Computed values

Task: estimate the r²SCAN result for BaMg2FeH8 in P-3m1.
Answer: lattice constant a 4.532 Å and lattice constant c 6.912 Å

Q: What does r²SCAN give for PdSb3Zr2 in P-4m2?
A: The lattice constant a is 3.958 Å, the lattice constant c is 8.628 Å, the density is 8.039 g/cm³, the mean distance to the nearest neighbour is 2.922 Å and the mean distance from Sb to its 5 nearest neighbours is 2.952 Å.